First-principles data

Calculations on the (11-3) surface of SrLaMnNbO6 [Pc] with DFT (r2SCAN) yield a surface energy of 1.1 J/m2. With DFT (r2SCAN), we obtain for the (111) surface plane of Ag2CuSbO4 [No. 1] a surface energy of 0.4 J/m2. With DFT (r2SCAN), we obtain for the (11-1) surface plane of ZrTa11Si24 [No. 5] a surface energy of 2.1 J/m2. Calculations on the (101) surface of CaMnO3 [Pnma] with r2SCAN+U+rVV10 (remark: may be polar) yield a surface energy of 1.7 J/m2.